Simulation summary

At the revTPSS level, NbTaTiHfB8 (space group Pmmm, No. 47) (remark: doubtful: it includes the strain energy of another functional's geometry) shows an excess enthalpy over a mechanical mixture of Pmmm Ti2TaNbB8 and Pmmm Hf2TaNbB8 of 8.710 meV atom⁻¹.